First-principles data

Si-Si bond cleavage in Si(OH)3-SiH2OH (a cluster model of silicon) by F⁻ in aqueous solution, associative pathway, 3 additional explicit waters, etchant concentration 1 mol/L
functional: PBE0-D3(BJ)/SMD//B3LYP-D4
remark: this method missed its lab check
Gibbs energy of the first intermediate relative to the separated reactants (adduct, 25 °C): 22.4 kJ/mol
Gibbs energy of the third transition state relative to the separated reactants (H transfer, 25 °C): 29.7 kJ/mol

Si-Si bond cleavage in SiF3-SiH(SiH3)2 (a cluster model of silicon) by F⁻ in aqueous solution, associative pathway, 3 additional explicit waters, etchant concentration 1 mol/L
functional: LC-ωPBE-D3(BJ)/SMD//B3LYP-D4
remark: this method missed its lab check
Gibbs energy of the first intermediate relative to the separated reactants (adduct, 25 °C): -22.1 kJ/mol
Gibbs energy of the second transition state relative to the separated reactants (Si-O forms, 25 °C): 1.0 kJ/mol
Gibbs energy of the second intermediate relative to the separated reactants (adduct, 25 °C): -5.8 kJ/mol
Gibbs energy of the third transition state relative to the separated reactants (Si-Si breaks, 25 °C): 52.6 kJ/mol
Gibbs energy of the third intermediate relative to the separated reactants (with the bond broken and a new group on the center, 25 °C): 29.9 kJ/mol
Gibbs energy of the product complex relative to the separated reactants (25 °C): -110.1 kJ/mol

the aqueous cleavage of the Si-O bond of Si(OSiH3)3-OH (a cluster model of SiO2) by HF with H3PO4, 3 further explicit waters, etchant at 1 mol/L, its parts already together, associative path
functional: LC-ωPBE-D3(BJ)/SMD//B3LYP-D4
remark: this method missed its lab check
Gibbs energy of the first intermediate relative to the separated reactants (adduct, 25 °C): 41.4 kJ/mol